ωB97M-V/SMD//B3LYP-D4 predicts that TS3 for H2O-mediated Si-Ge bond rupture in SiF$_3$-Ge(SiH$_3$)$_3$, a cluster representing SiGe, in aqueous solution (3 further explicit waters, in pure water, associative path; at this point: H transfer) has an intrinsic atomic orbital partial charge on the central silicon atom of 2.13 e and an IAO charge on the leaving Ge of -0.48 e.